Computed values

MgGa2Se4 (I-4) | DD-r2SCANH with spin-orbit coupling | excess of the least direct gap over the band gap by DD-r2SCANH: 0.00 eV
tetragonal zircon BiVO4 (I41/amd) | DD-r2SCANH with spin-orbit coupling | excess of the least direct gap over the band gap by DD-r2SCANH: 0.00 eV